Simulation summary

## cubic spinel Rh2CuO4, (001) biaxial strain, ε = -0.5%
revPBE results
remark: doubtful
D(E) averaged from about 0.4 eV below to about 0.4 eV above E_F: 0.668 states/eV per atom

## PtRuMn2P2 (Pmn2_1)
DFT (PBEsol) results
D(E) averaged from about 0.4 eV below to about 0.4 eV above E_F: 0.445 states/eV per atom
spin polarization P close to the Fermi level: -21.93 %
maximum spin magnetic moment on a single atom: 2.934 μB

## Al3B5As8 (Pm), at a pressure of 1.5 GPa
DFT-LDA results
D(E) averaged from about 0.4 eV below to about 0.4 eV above E_F: 0.232 states/eV per atom

## TiMo3Se4Te4 (P3m1)
DFT-LDA results
D(E) averaged from about 0.4 eV below to about 0.4 eV above E_F: 0.331 states/eV per atom

## La4PbSb2 (I-42d), +2.4% biaxial strain in the (001) plane
SCAN results
remark: doubtful: the average over energy may be far from the value at the Fermi level itself, and can even change the other way
D(E) averaged from about 0.4 eV below to about 0.4 eV above E_F: 0.815 states/eV per atom

## VTaSi4 (P2), (100) biaxial strain, ε = +1%
DFT (PBE) results
D(E) averaged from about 0.4 eV below to about 0.4 eV above E_F: 0.387 states/eV per atom

## ordered Si1.5Ge0.5C (Cm)
DFT-LDA results
D(E) averaged from about 0.4 eV below to about 0.4 eV above E_F: 0.132 states/eV per atom

## Bi-IV
PW91 results
D(E) averaged from about 0.4 eV below to about 0.4 eV above E_F: 0.558 states/eV per atom

## MnBe2 (P6_3/mmc)
TPSS results
D(E) averaged from about 0.4 eV below to about 0.4 eV above E_F: 0.650 states/eV per atom

## Ta4Co7Ni (C2/m)
DFT (PBEsol) results
D(E) averaged from about 0.4 eV below to about 0.4 eV above E_F: 1.360 states/eV per atom
spin polarization P close to the Fermi level: -4.51 %
maximum spin magnetic moment on a single atom: 0.200 μB

## FeCa2SbO6 (P2_1/m), +4.5% biaxial strain parallel to (100), zero out-of-plane strain
DFT (PBE) results
remark: not the ground state; doubtful
D(E) averaged from about 0.4 eV below to about 0.4 eV above E_F: 0.146 states/eV per atom
spin polarization P close to the Fermi level: -33.61 %

## Nb4Ta3ZrN8 (P3m1), (0001) biaxial strain, ε = -0.5%
LAK results
D(E) averaged from about 0.4 eV below to about 0.4 eV above E_F: 0.210 states/eV per atom

## Mo3Hf3C4Si2 (P-3m1), at the lattice parameters of Ti3Mo3C4Si2
r2SCAN+rVV10 results
D(E) averaged from about 0.4 eV below to about 0.4 eV above E_F: 0.394 states/eV per atom

## Hf8C5 (R-3m), at the lattice parameters of Ti8C5
WC results
D(E) averaged from about 0.4 eV below to about 0.4 eV above E_F: 0.364 states/eV per atom

## Nb5TiN6 (Cmmm)
SCAN results
D(E) averaged from about 0.4 eV below to about 0.4 eV above E_F: 0.450 states/eV per atom

## CrTeO6 (Pmn2_1)
rev-vdW-DF2 results
D(E) averaged from about 0.4 eV below to about 0.4 eV above E_F: 0.332 states/eV per atom

## ordered Hf0.5Zr0.5N (P-3m1)
r2SCAN meta-GGA results
D(E) averaged from about 0.4 eV below to about 0.4 eV above E_F: 0.309 states/eV per atom

## Zr2HfN3 (P-3m1), +2.4% uniaxial deformation along [11-20]
r2SCAN meta-GGA results
D(E) averaged from about 0.4 eV below to about 0.4 eV above E_F: 0.315 states/eV per atom
ΔE vs. the undeformed cell: 7.327 meV/atom
stress along the uniaxial loading direction (positive for tension): 8.410 GPa

## NbTi3O8 (C2/m), +2.4% uniaxial strain along [100]
DFT (PBE) results
remark: doubtful
D(E) averaged from about 0.4 eV below to about 0.4 eV above E_F: 0.357 states/eV per atom
spin polarization P close to the Fermi level: 18.57 %

## Ni3RuSi8 (Cmmm), (001) biaxial strain, ε = -0.5%
DFT (PBEsol) results
D(E) averaged from about 0.4 eV below to about 0.4 eV above E_F: 0.237 states/eV per atom
ΔE vs. the undeformed cell: 0.547 meV/atom
average in-plane stress (tensile positive): -1.371 GPa

## Co3Pt2Cu3Al8 (Pmm2), +1.2% biaxial strain in the (001) plane
r2SCAN meta-GGA results
D(E) averaged from about 0.4 eV below to about 0.4 eV above E_F: 0.289 states/eV per atom
spin polarization P close to the Fermi level: -0.48 %
maximum spin magnetic moment on a single atom: 0.929 μB

## HfZr2NbO8 (P-4m2), +3% uniaxial strain along [100]
RPBE results
remark: doubtful
D(E) averaged from about 0.4 eV below to about 0.4 eV above E_F: 0.254 states/eV per atom

## YMg4Ca (P-6m2)
DFT (PBE) results
D(E) averaged from about 0.4 eV below to about 0.4 eV above E_F: 0.830 states/eV per atom

## SiAs2 (Pa-3), on the lattice of SiP2
DFT (PBEsol) results
D(E) averaged from about 0.4 eV below to about 0.4 eV above E_F: 0.147 states/eV per atom
Hill shear modulus: 89.42 GPa
E_VRH: 232.1 GPa
elastic constant C11: 297.9 GPa
elastic constant C12: 137.9 GPa
elastic constant C44: 96.31 GPa